First-principles data

When the hydrogen interstitial (H_i) in the vicinity of the SiO2–4H-SiC(1-100) interface (0.1 Å into the 4H-SiC from interface 1, bonded to 1 O at charge +1, bonded to 1 O at charge -1) is calculated with hybrid DFT (HSE06) (remark: one site in one model; shallow levels aren't counted; the H stays a proton, with its electrons on the stack's own atoms; its depth differs with its charge), the stable charge with the Fermi level at the VBM of 4H-SiC is 1 e and the stable charge with the Fermi level at the CBM of 4H-SiC is -1 e.